Simulation summary

r2SCAN run on Ti₆Ga₅Al (space group C2/m, no. 12) finished: real part of the dielectric function at 633 nm = 2.5, absorptive part ε2 of the complex permittivity for 633 nm light = 17
r2SCAN run on HfIr₃Al₂ (space group P4/mmm, no. 123) finished: real part of the dielectric function at 633 nm = 11, absorptive part ε2 of the complex permittivity for 633 nm light = 14
r2SCAN run on Ca₂Pd₃P₃ (space group Immm, no. 71) finished: real part of the dielectric function at 633 nm = 0.49, absorptive part ε2 of the complex permittivity for 633 nm light = 12
r2SCAN run on HfRhSn (space group P-62c, no. 190) finished: real part of the dielectric function at 633 nm = 12, absorptive part ε2 of the complex permittivity for 633 nm light = 23
r2SCAN run on Sr₃Mg₄Sn₄ (space group Immm, no. 71) finished: real part of the dielectric function at 633 nm = 23, absorptive part ε2 of the complex permittivity for 633 nm light = 26
r2SCAN run on La₆AlSi₂ (space group Immm, no. 71) finished: real part of the dielectric function at 633 nm = -2.3, absorptive part ε2 of the complex permittivity for 633 nm light = 22
r2SCAN run on Nb₂MoB₆ (space group P6/mmm, no. 191) finished: real part of the dielectric function at 633 nm = -14, absorptive part ε2 of the complex permittivity for 633 nm light = 23
r2SCAN run on HfZrMoPd (space group P4mm, no. 99) finished: real part of the dielectric function at 633 nm = 1.4, absorptive part ε2 of the complex permittivity for 633 nm light = 23
r2SCAN run on In₁₄GaBi (space group P4/mmm, no. 123) finished: real part of the dielectric function at 633 nm = -39, absorptive part ε2 of the complex permittivity for 633 nm light = 20
r2SCAN run on CaIrIn (space group P-62m, no. 189) finished: real part of the dielectric function at 633 nm = -1.6, absorptive part ε2 of the complex permittivity for 633 nm light = 20
r2SCAN run on NbMo₃ (space group P4/mmm, no. 123) finished: real part of the dielectric function at 633 nm = -2.6, absorptive part ε2 of the complex permittivity for 633 nm light = 29
r2SCAN run on La₃Pd₂Zn₄ (space group C2/m, no. 12) finished: real part of the dielectric function at 633 nm = -11, absorptive part ε2 of the complex permittivity for 633 nm light = 8.8
r²SCAN+rVV10 run on SrZnBi₂ (space group I4/mmm, no. 139) finished: real part of the dielectric function at 633 nm = 11, absorptive part ε2 of the complex permittivity for 633 nm light = 8.5
r2SCAN run on Y3ZrAl8 (space group P3m1) finished: real part of the dielectric function at 633 nm = 4.6, absorptive part ε2 of the complex permittivity for 633 nm light = 27
r2SCAN run on Zr₅CSb₃ (space group P6₃/mcm, no. 193) finished: real part of the dielectric function at 633 nm = 5.3, absorptive part ε2 of the complex permittivity for 633 nm light = 22
r2SCAN run on TaW₇ (space group P4/mmm, no. 123) finished: real part of the dielectric function at 633 nm = -0.94, absorptive part ε2 of the complex permittivity for 633 nm light = 25
r2SCAN run on Ca₈Au₂N₃ (space group C2/m, no. 12) finished: real part of the dielectric function at 633 nm = 3.1, absorptive part ε2 of the complex permittivity for 633 nm light = 2.7
r2SCAN run on ScHf₂AgN (space group P4/mmm, no. 123) finished: real part of the dielectric function at 633 nm = 6.5, absorptive part ε2 of the complex permittivity for 633 nm light = 18
r2SCAN run on Ba₂Ir₄Sn₃Sb (space group P-4m2, no. 115) finished: real part of the dielectric function at 633 nm = -3.2, absorptive part ε2 of the complex permittivity for 633 nm light = 14
r2SCAN run on Cu₃SnS₄ (space group P-43m, no. 215) finished: real part of the dielectric function at 633 nm = 5.0, absorptive part ε2 of the complex permittivity for 633 nm light = 2.6
r2SCAN run on Mg₂Pd₈Ag (space group C2/m, no. 12) finished: real part of the dielectric function at 633 nm = -8.4, absorptive part ε2 of the complex permittivity for 633 nm light = 19
r2SCAN run on YPdAg₂ (space group Cmcm, no. 63) finished: real part of the dielectric function at 633 nm = -6.1, absorptive part ε2 of the complex permittivity for 633 nm light = 12
r2SCAN run on LaPd₁₂Bi₃ (space group P4/mmm, no. 123) finished: real part of the dielectric function at 633 nm = 0.13, absorptive part ε2 of the complex permittivity for 633 nm light = 30
r2SCAN run on YMg₂Cu₉ (space group P6₃/mmc, no. 194) finished: real part of the dielectric function at 633 nm = -13, absorptive part ε2 of the complex permittivity for 633 nm light = 8.4